Computed values

| Formula | Symmetry | System | Method | Result |
|---|---|---|---|---|
| La3NiPt2In3 | P-62m | - | r2SCAN | ω<sub>p</sub> 3.3 eV; ⟨v_F²⟩^(1/2) 0.30 ×10⁶ m/s; density of states at the Fermi level for both spins 1.09 per eV per atom; electron–phonon mass-enhancement parameter λ 0.84; transport electron-phonon coupling constant 0.86; λ<sub>tr</sub>-weighted median phonon energy 10 meV |
| Zn2InTaN4 | Pmn21 | electrons | r²SCAN+SOC | absolute Seebeck coefficient S(T = 900 K) at doping level N = 1e+18 cm⁻³ -560 μV/K; absolute Seebeck coefficient S(T = 900 K) at doping level N = 1e+19 cm⁻³ -363 μV/K; absolute Seebeck coefficient S(T = 900 K) at doping level N = 1e+20 cm⁻³ -177 μV/K |
| monoclinic GeS<sub>4</sub>Sr<sub>2</sub> | P2<sub>1</sub>/m, No. 11 | electrons in the conduction band | HSE06+SOC | absolute Seebeck coefficient S(T = 600 K) at doping level N = 1e+18 cm⁻³ -620 μV/K; absolute Seebeck coefficient S(T = 600 K) at doping level N = 1e+19 cm⁻³ -423 μV/K; absolute Seebeck coefficient S(T = 600 K) at doping level N = 1e+20 cm⁻³ -235 μV/K; absolute Seebeck coefficient S(T = 600 K) at doping level N = 1e+21 cm⁻³ -89 μV/K |
| BiBrMnS2 | C2/m, no. 12 | - | r²SCAN and PBEsol+U | static dielectric constant κ 30.2 |